compound & symmetry & functional & interband imaginary permittivity ε″ at 0.5 eV & interband imaginary permittivity ε″ at 0.75 eV & interband imaginary permittivity ε″ at 1 eV & interband imaginary permittivity ε″ at 1.25 eV & interband imaginary permittivity ε″ at 1.5 eV & interband imaginary permittivity ε″ at 2 eV \\
\hline
Sc$_6$Cu$_5$ & Immm, no. 71 & r2SCAN & 125 & 58 & 27 & 16 & 10 & 8.3 \\